Computed values

[TPSS] C15 Laves phase BaPd2 in Fd-3m, +0.8% biaxial strain in the (001) plane (remark: doubtful): density of states within about 0.2 eV of the Fermi level = 0.220 states/eV per atom
[PET-OMat-S+D3(BJ) (machine-learned potential)] zinc silicon nitride in No. 160: elastic constant C44 = 77.04 GPa
[PBE+D4] InBAsSb in No. 25: volume = 23.0 Å³ per atom
[MACE-MPA-0 (machine-learned potential)] vanadium manganese silicide (V3Mn3Si2) in No. 6: formation energy = -0.44 eV per atom